monoclinic LaMg3Si2 (space group C2/m, No. 12) / DFT-r2SCAN / lanthanum 5d density of states at the Fermi energy per eV per lanthanum atom: 0.72 / lanthanum 4f density of states at the Fermi energy per eV per lanthanum atom: 0.068 / silicon 3p density of states at the Fermi energy per eV per silicon atom: 0.14
orthorhombic Fe5Co6Zn (space group Immm, No. 71) / DFT-r2SCAN / iron 3d density of states at the Fermi energy per eV per iron atom: 0.055 / cobalt 3d density of states at the Fermi energy per eV per cobalt atom: 0.087 / zinc 3d density of states at the Fermi energy per eV per zinc atom: 0.006
ZrNi2Pt (space group P4/mmm) / DFT-r2SCAN / zirconium 4d density of states at the Fermi energy per eV per zirconium atom: 0.22 / nickel 3d density of states at the Fermi energy per eV per nickel atom: 0.26 / platinum 5d density of states at the Fermi energy per eV per platinum atom: 0.028
tetragonal HfTiZn6 (space group P4/mmm, No. 123) / DFT-r2SCAN / hafnium 5d density of states at the Fermi energy per eV per hafnium atom: 1.53 / titanium 3d density of states at the Fermi energy per eV per titanium atom: 1.72 / zinc 3d density of states at the Fermi energy per eV per zinc atom: 0.015
monoclinic Sc6Bi2Sb3Te (space group C2/m, No. 12) / r2SCAN+rVV10 / scandium 3d density of states at the Fermi energy per eV per scandium atom: 0.39 / bismuth 6s density of states at the Fermi energy per eV per bismuth atom: 0.001 / bismuth 6p density of states at the Fermi energy per eV per bismuth atom: 0.081 / antimony 5s density of states at the Fermi energy per eV per antimony atom: 0.001 / antimony 5p density of states at the Fermi energy per eV per antimony atom: 0.063 / tellurium 5s density of states at the Fermi energy per eV per tellurium atom: 0.002
tetragonal CrRh4IrGa2 (space group P4/mmm, No. 123) / DFT-r2SCAN / chromium 3d density of states at the Fermi energy per eV per chromium atom: 0.41 / rhodium 4d density of states at the Fermi energy per eV per rhodium atom: 0.50 / iridium 5d density of states at the Fermi energy per eV per iridium atom: 0.93 / gallium 4s density of states at the Fermi energy per eV per gallium atom: 0.050 / gallium 4p density of states at the Fermi energy per eV per gallium atom: 0.19
cubic Sr2HfRuO6 (space group Fm-3m, No. 225) / DFT-r2SCAN / strontium 4d density of states at the Fermi energy per eV per strontium atom: 0.033 / hafnium 5d density of states at the Fermi energy per eV per hafnium atom: 0.10 / ruthenium 4d density of states at the Fermi energy per eV per ruthenium atom: 1.73 / oxygen 2p density of states at the Fermi energy per eV per oxygen atom: 0.098
monoclinic Ba3Au2Al4 (space group C2/m, No. 12) / DFT-r2SCAN / barium 5d density of states at the Fermi energy per eV per barium atom: 0.68 / gold 5d density of states at the Fermi energy per eV per gold atom: 0.090 / aluminum 3p density of states at the Fermi energy per eV per aluminum atom: 0.67
orthorhombic CrWN2 (space group Amm2, No. 38) / DFT-r2SCAN / chromium 3d density of states at the Fermi energy per eV per chromium atom: 0.035 / tungsten 5d density of states at the Fermi energy per eV per tungsten atom: 0.032 / nitrogen 2p density of states at the Fermi energy per eV per nitrogen atom: 0.005
monoclinic Li2Eu5O8 (space group C2/m, No. 12) / DFT-r2SCAN / europium 5d density of states at the Fermi energy per eV per europium atom: 0.043 / europium 4f density of states at the Fermi energy per eV per europium atom: 2.58 / oxygen 2p density of states at the Fermi energy per eV per oxygen atom: 0.15
orthorhombic ZrTi3N4 (space group Cmmm, No. 65) / DFT-r2SCAN / zirconium 4d density of states at the Fermi energy per eV per zirconium atom: 0.37 / titanium 3d density of states at the Fermi energy per eV per titanium atom: 0.82 / nitrogen 2p density of states at the Fermi energy per eV per nitrogen atom: 0.11
tetragonal Ti2MnIr2AgGa2 (space group P-4m2, No. 115) / DFT-r2SCAN / titanium 3d density of states at the Fermi energy per eV per titanium atom: 0.80 / manganese 3d density of states at the Fermi energy per eV per manganese atom: 0.59 / iridium 5d density of states at the Fermi energy per eV per iridium atom: 0.38 / silver 4d density of states at the Fermi energy per eV per silver atom: 0.14 / gallium 4s density of states at the Fermi energy per eV per gallium atom: 0.022 / gallium 4p density of states at the Fermi energy per eV per gallium atom: 0.31